Calculated properties

compound; space group; functional; theoretical energy gap [eV]
ordered TaGe0.25Si1.75; #99; r2SCAN+SOC; 0.00